Computed values

Compound & Space group & System & Method & Remark & (−/2−) thermodynamic transition level above the valence band edge [eV] & (−/2−) thermodynamic transition level below the conduction band edge [eV] \\
\hline
cubic boron monoarsenide & F-43m & B vacancy defect, spin-polarized, total moment 2 μB at charge state -1 and 1 μB at charge state -2 & HISS & the spin is unsure; this method missed its lab check & 1.34 & 0.81 \\